Calculated properties

Q: What does r2SCAN meta-GGA give for phosphorus occupying nickel sites at a Σ7 (321)/[-111] symmetrical tilt boundary in NiAl with the CsCl structure (solute coverage 1.09 atoms/nm²)?
A: The minimum P–Ni separation is 2.28 Å, the minimum P–Al separation is 2.41 Å and the solute-induced expansion normal to the boundary (relative to the clean boundary) is 0.12 Å.